Computed values

Formula, Symmetry, Functional, Lowest Γ-point phonon frequency excluding acoustic modes (imaginary reported as negative) [cm-1]
NaTaOH₃, #2, PET-OMat-S (machine-learned potential), -331.8
Sr2ZrPbO6, Fm-3m, MACE-MPA-0 (machine-learned potential), -189.9
Mg2ZrTiO6, I4mm, SevenNet-l3i5 (machine-learned potential), -141.4
barium strontium hafnium oxide BaSrHf₂O₆, #225, GGA-PBE, -119.8
YScN2, P3m1, PET-MAD-S 1.6 (machine-learned potential), 87.03
GeSn₂N₄, #6, PET-OMat-S (machine-learned potential), -133.3
ordered RuGe₀.₂₅Si₀.₇₅, #146, GGA-PBE, 144.9
TiSiO₄, #113, SevenNet-0 (machine-learned potential), 157.8